{"formula": "ScMnFe4", "sg": "F-43m, no. 216", "case": "Os_Fe, on 1 of 16 sublattice sites", "xc": "r²SCAN", "cell length a [angstrom]": 6.928, "average nearest-neighbor distance at the 6-coordinate dopant site [angstrom]": 2.483, "relative variation of the volume per atom [%]": -1.005}
{"formula": "SrCaSi4", "sg": "P-3m1", "case": "Na substituting for Ca, 1 in 4", "xc": "HSE", "remark": "doubtful: it includes the strain energy of another functional's geometry", "energy of substitution [eV]": 1.25}
{"formula": "CoAl4", "sg": "I4/mmm, no. 139", "case": "Si_Al (12-fold site), on 1 of 36 sublattice sites", "xc": "r²SCAN", "cell length a [angstrom]": 2.751, "length of lattice vector c [angstrom]": 18.67, "average nearest-neighbor distance at the 12-coordinate dopant site [angstrom]": 2.826, "relative variation of the volume per atom [%]": -0.492}
{"formula": "211 MAX phase Ta2AlC", "xc": "r²SCAN", "DOS near EF (about ±0.4 eV) [states/eV per atom]": 0.300}
{"formula": "ruthenium monosulfide", "sg": "P4/nmm, no. 129", "case": "nanosheet, 1L nanosheet", "xc": "rVV10", "ΔEf [eV per atom]": -0.27}
{"formula": "TaNb2Ge6", "sg": "C222", "xc": "LDA", "DOS near EF (about ±0.2 eV) [states/eV per atom]": 0.419}
{"formula": "Cu3GeO4", "sg": "Pmn21, no. 31", "xc": "MACE-MPA-0 (machine-learned potential)", "Hill-averaged shear modulus GH [GPa]": 24.89, "isotropic Young's modulus in the Voigt–Reuss–Hill (VRH) scheme [GPa]": 65.59, "Poisson's ratio νH in the Hill approximation": 0.318, "longitudinal wave velocity of the polycrystalline aggregate [km s⁻¹]": 4.056, "transverse elastic wave velocity in the polycrystal [km s⁻¹]": 2.096, "elastic Debye temperature θD [K]": 305.2}
{"formula": "Ti2CrIr", "sg": "P4/mmm, no. 123", "case": "Mn_Cr, 12.5% Mn doping", "xc": "r²SCAN", "DOS near EF (about ±0.4 eV) [states/eV per atom]": 0.547, "spin polarization around the Fermi energy [%]": -65.07, "largest local spin magnetic moment μ_spin [μB]": 1.618}
{"formula": "MgCdS2", "sg": "Cm", "case": "(010) surface, 6.1 Å film", "xc": "HSE", "calculated minimum direct band gap [eV]": 3.483}
{"formula": "InBN2", "sg": "I-42d", "case": "(110) surface, 9.5 Å film", "xc": "HSEsol", "remark": "doubtful: it includes the strain energy of another functional's geometry", "surface energy σ [J m⁻²]": 1.44}
{"formula": "LaPdBi2 (101)", "sg": "P4/nmm, no. 129", "case": "8.4 Å thick", "xc": "r²SCAN+SOC", "surface energy σ [J m⁻²]": 0.62}
{"formula": "Au3Al2", "sg": "Pnma, no. 62", "case": "Ag_Au (next to 6 Al and 4 Au), on 1 of 24 sublattice sites", "xc": "GGA-PBEsol", "DOS near EF (about ±0.4 eV) [states/eV per atom]": 0.228}